[PET-MAD-S 1.6 (machine-learned potential)] monoclinic Mg₂Se₃S (Pm, No. 6) (remark: doubtful: the cell and its end members may not have kept one structure): MgSe₂–MgS₂ mixing energy (R3̄m endmembers as reference) = 13.66 meV per atom